First-principles data

Formula	Space group	Method	Mean atomic volume [Å3/atom]
Ra2RuBr6	Fm-3m	r2SCAN+rVV10	29.5